When bcc Mo asymmetric Σ27 35.4° (1 -4 1)/(-11 -4 5) grain boundary with interstitial O (MLFF-screened site, rank 1 out of 87 counting from the most stable, areal solute concentration 0.79 atoms/nm²) is calculated with RPBE (remark: not checked against measurements; the solute changed the boundary's structure), the segregation energy from its most stable site in bulk Mo (negative if bound) is -2.56 eV.